Computed values

Formula  Space group  Method  Remark  Enthalpy of formation [eV atom⁻¹]
cubic NbO6ScSr2  No. 225  optB88-vdW  -  -3.5
rhombohedral Al2AsIn2Sb3  No. 160  PET-MAD-S 1.6 (machine-learned potential)  -  -0.3
rhombohedral BiMn2S  No. 166  HSE06  -  -0.5
AuAlS2  Pccm  PET-OMat-S+D3(BJ) (machine-learned potential)  -  -0.7
hexagonal AlC2TiV4  No. 187  WC  doubtful: it includes the strain energy of another functional's geometry  -0.5
tetragonal Ca4In  No. 87  LDA  -  -0.2
orthorhombic Be3C8Mg  No. 71  r2SCAN+rVV10  -  0.7
monoclinic Ge3SiTa2  No. 8  SCAN  doubtful: it includes the strain energy of another functional's geometry  -0.2